Calculated properties

Q: What does PBE give for HfSiC2 (space group P3m1, no. 156) (+3% uniaxial deformation along [1-100])?
A: The elastic strain energy is 7.339 meV per atom and the applied uniaxial stress (σ > 0 for tension) is 5.889 GPa.